DFT results

Crystal	Space group	Method	Remark	Formation energy [eV/atom]
LiAgGe2	P-6m2	MACE-MPA-0 (machine-learned potential)	-	0.46
CoNi2AuIn2	P-4m2	DFT-LDA	not the ground state; doubtful: it includes the strain energy of another functional's geometry	0.08
Hf5Ni3	P4/mmm	BEEF-vdW	-	-0.34
LaBi2O4Cl	P4/mmm	SevenNet-l3i5 (machine-learned potential)	-	-2.01